Compound & System & Method & Remark & Distance from F to the nearest host atom [Å] & Coordination number of F \\
\hline
additional F atom in a-WSi$_{2}$ & mean over cells, at the highest saddle of the easiest endless path & DFT (r2SCAN) & a learned potential made the glass & 1.72 & 2 \\
additional F atom in a-Ta$_{4}$N$_{5}$ & mean over cells, at the highest saddle of the easiest endless path & DFT (r2SCAN) & a learned potential made the glass & 2.06 & 4.3 \\